Calculated properties

## MgAg2In intermetallic (Fm-3m), lattice parameters set to LiAg2In values
SCAN results
density of states within about 0.2 eV of the Fermi level: 0.185 states/eV per atom
mean Fermi velocity: 15.06 10⁵ m/s

## GePbSe3 (P3m1), -3% equibiaxial strain in (0001)
PBE results
density of states within about 0.2 eV of the Fermi level: 0.360 states/eV per atom

## tantalum niobium nitride TaNb3N4 (Pm), ε_[010] = +1%, uniaxial
LDA results
density of states within about 0.2 eV of the Fermi level: 0.297 states/eV per atom

## iron nickel silicide FeNi3Si2 (P-3m1)
PBEsol results
density of states within about 0.2 eV of the Fermi level: 0.584 states/eV per atom
spin polarisation near the Fermi level: -10.12 %
largest spin moment on one atom: 0.897 μB

## lithium silver germanide LiAg2Ge (Fm-3m)
r2SCAN results
density of states within about 0.2 eV of the Fermi level: 0.235 states/eV per atom
mean Fermi velocity: 10.96 10⁵ m/s

## La2TiScO6 (P4/mmm)
PBE results
density of states within about 0.2 eV of the Fermi level: 0.392 states/eV per atom

## HfPtSe2Te2 (P2/m), under an applied pressure of 1.5 GPa
TPSS results
remark: doubtful
density of states within about 0.2 eV of the Fermi level: 0.269 states/eV per atom

## CHfNTi (P4/mmm), ε_[001] = +0.8%, uniaxial
PBE results
density of states within about 0.2 eV of the Fermi level: 0.315 states/eV per atom
mean Fermi velocity: 6.313 10⁵ m/s
energy relative to the unstrained cell: 1.171 meV/atom
uniaxial stress, positive in tension: 4.162 GPa

## HfZr3CN3 (Amm2), -3.6% uniaxial strain along [001]
PBE results
density of states within about 0.2 eV of the Fermi level: 0.268 states/eV per atom
energy relative to the unstrained cell: 28.47 meV/atom
uniaxial stress, positive in tension: -21.95 GPa

## bismuth ruthenium oxide BiRuO3 (R3c), +2% equibiaxial strain in (11-20), other strain components zero
PBE results
density of states within about 0.2 eV of the Fermi level: 0.689 states/eV per atom

## tantalum sulfide TaS2, freestanding sheet
LDA results
density of states within about 0.2 eV of the Fermi level: 0.732 states/eV per atom

## VZnAs (C2)
LDA (VWN) results
density of states within about 0.2 eV of the Fermi level: 0.805 states/eV per atom

## hafnium tantalum palladium silicide HfTaPd2Si4 (Pm), +1% equibiaxial strain in (100)
PBE results
density of states within about 0.2 eV of the Fermi level: 0.304 states/eV per atom
energy relative to the unstrained cell: 1.999 meV/atom
mean in-plane stress, positive in tension: 2.050 GPa

## Cd4S2SeTe (Pmmm)
PBE results
density of states within about 0.2 eV of the Fermi level: 0.161 states/eV per atom

## BiVS4 (P2/m)
PBE+D3(BJ) results
density of states within about 0.2 eV of the Fermi level: 0.356 states/eV per atom
spin polarisation near the Fermi level: 24.32 %
largest spin moment on one atom: 0.183 μB

## D023 Al3Hf (I4/mmm), under an applied pressure of 5 GPa
PBE results
density of states within about 0.2 eV of the Fermi level: 0.280 states/eV per atom

## Ge2Pd6Si (P3), +0.8% equibiaxial strain in (0001)
LDA results
density of states within about 0.2 eV of the Fermi level: 0.224 states/eV per atom

## Zr2CS MAX phase (P63/mmc)
PBEsol results
density of states within about 0.2 eV of the Fermi level: 0.193 states/eV per atom

## titanium vanadium germanide TiVGe2 (Cmmm), lattice parameters set to TiNbGe2 values
PW91 results
density of states within about 0.2 eV of the Fermi level: 0.758 states/eV per atom
mean Fermi velocity: 2.872 10⁵ m/s

## hcp Ta
optB88-vdW results
density of states within about 0.2 eV of the Fermi level: 1.315 states/eV per atom

## AuAg3 intermetallic (Cmmm)
PBEsol results
density of states within about 0.2 eV of the Fermi level: 0.270 states/eV per atom

## α-BMo
LDA results
remark: doubtful: the average over energy may be far from the value at the Fermi level itself, and can even change the other way
density of states within about 0.2 eV of the Fermi level: 0.323 states/eV per atom

## Ge2Sc2Te5 (R3m)
LDA results
density of states within about 0.2 eV of the Fermi level: 0.202 states/eV per atom

## V3Se4 (C2/m), +2% biaxial strain in the (001) plane
PBEsol results
density of states within about 0.2 eV of the Fermi level: 0.476 states/eV per atom
spin polarisation near the Fermi level: 18.76 %
largest spin moment on one atom: 1.701 μB
energy relative to the unstrained cell: 6.966 meV/atom
mean in-plane stress, positive in tension: 3.454 GPa

## L12 FeNi3 (Pm-3m), +2.4% equibiaxial strain in (110)
PBE results
density of states within about 0.2 eV of the Fermi level: 0.738 states/eV per atom
mean Fermi velocity: 3.222 10⁵ m/s
spin polarisation near the Fermi level: -59.36 %
largest spin moment on one atom: 2.895 μB
lab value: unstrained FeNi3 (Cu3Au type, Pm-3m): ordered moment 2.97 μB (for Fe, ordered, neutron diffraction)

## P4TeTi2 (P-6m2), lattice parameters set to Ti2P4Se values
LDA results
density of states within about 0.2 eV of the Fermi level: 0.509 states/eV per atom

## WMo intermetallic (Amm2), ε_[010] = +0.75%, uniaxial
PBEsol results
density of states within about 0.2 eV of the Fermi level: 0.537 states/eV per atom
energy relative to the unstrained cell: 1.070 meV/atom
uniaxial stress, positive in tension: 3.083 GPa

## Fe2PtPd (Pmmm)
PBEsol results
density of states within about 0.2 eV of the Fermi level: 0.647 states/eV per atom
mean Fermi velocity: 4.432 10⁵ m/s
spin polarisation near the Fermi level: -45.39 %
largest spin moment on one atom: 2.871 μB

## tantalum zirconium nitride Ta4ZrN5 (P-6m2), lattice parameters set to Ta4NbN5 values
PBE results
density of states within about 0.2 eV of the Fermi level: 0.219 states/eV per atom

## Ge2PbSi (P2), lattice parameters set to SnSiGe2 values
LDA results
density of states within about 0.2 eV of the Fermi level: 0.397 states/eV per atom
mean Fermi velocity: 10.22 10⁵ m/s

## rock-salt YSb (Fm-3m)
LDA results
density of states within about 0.2 eV of the Fermi level: 0.148 states/eV per atom

## D03 AlFe3
LDA results
density of states within about 0.2 eV of the Fermi level: 0.892 states/eV per atom
mean Fermi velocity: 2.491 10⁵ m/s
spin polarisation near the Fermi level: -47.69 %
largest spin moment on one atom: 2.383 μB
lab value: ordered moment 1.46 μB (D03, for Fe, Fe1 site)